DFT results

1. Mn2CoZn in F-43m, (110) surface, 8.0 Å film: r2SCAN meta-GGA density of states within about 0.2 eV of the Fermi energy 0.635 states/eV per atom, degree of spin polarisation around E_F -33.75 %, highest spin magnetic moment among all atomic sites 3.888 Bohr magnetons
2. ScNb2B4 in Immm: DFT (PBEsol) density of states within about 0.2 eV of the Fermi energy 0.238 states/eV per atom, G_H 217.4 GPa, E_Hill 505.4 GPa, VRH Poisson's ratio 0.162, longitudinal sound speed in the polycrystalline material 9.349 km s⁻¹, speed of sound (shear waves, polycrystal) 5.938 km s⁻¹
3. AgGaIn2Sc4 in R-3m, #166: WC density of states within about 0.2 eV of the Fermi energy 0.906 states/eV per atom
4. Hf4IrRu3(100) surface in I4/mmm, #139, thickness t = 9.1 Å: r2SCAN meta-GGA density of states within about 0.2 eV of the Fermi energy 0.514 states/eV per atom
5. AgInY4 in P4/mmm, #123: HSE06 hybrid DFT density of states within about 0.2 eV of the Fermi energy 1.020 states/eV per atom
6. CuIn4Pt2(11-20) surface in R-3m, #166, thickness t = 6.4 Å: HSE06 hybrid DFT density of states within about 0.2 eV of the Fermi energy 0.418 states/eV per atom
7. CuGa2Ru(110) surface in P4/mmm, #123, thickness t = 4.4 Å: DFT (PBEsol) density of states within about 0.2 eV of the Fermi energy 0.619 states/eV per atom
8. HfSi2Ta3(110) surface in Fmm2, #42, thickness t = 8.8 Å: TASK density of states within about 0.2 eV of the Fermi energy 0.492 states/eV per atom
9. Al4NiRh2(10-11) surface in R-3m, #166, thickness t = 14.1 Å: HSEsol density of states within about 0.2 eV of the Fermi energy 0.262 states/eV per atom
10. Ga3Sr2Zn6, (10-10)-oriented slab, film thickness ~13 Å, plane indexed on the ordered lattice, Al replacing the outermost Ga atoms: DFT (PBEsol) density of states within about 0.2 eV of the Fermi energy 0.434 states/eV per atom
11. Sr2Ni3 in P-3m1, (10-10) surface, 14.0 Å film: AM05 density of states within about 0.2 eV of the Fermi energy 1.088 states/eV per atom
12. Co2Pt2NiAl in P4mm, (110) surface, 5.7 Å film: HSE03 density of states within about 0.2 eV of the Fermi energy 0.353 states/eV per atom, degree of spin polarisation around E_F -8.14 %, highest spin magnetic moment among all atomic sites 2.590 Bohr magnetons